Calculated properties

Calculations on the (10-10) surface of δ-Pd2Al3 (space group P-3m1) (10.9 Å slab) with HSE06 hybrid DFT (remark: doubtful: it includes the strain energy of another functional's geometry) yield a surface energy of 1.91 J m⁻².

Calculations on the (010) surface of TaSiC2 (space group Cm) (6.5 Å slab) with r2SCAN meta-GGA yield a surface energy of 1.99 J m⁻².

Calculations on the (010) surface of SrLaGa2 (space group P21/m) (10.8 Å slab) with rMS-RPBEl (remark: doubtful: it includes the strain energy of another functional's geometry) yield a surface energy of 0.79 J m⁻².

With r2SCAN meta-GGA, we obtain for the (100) surface of Li2RaGeSe4 (space group I-42m) (10.5 Å slab) a surface energy of 0.42 J m⁻².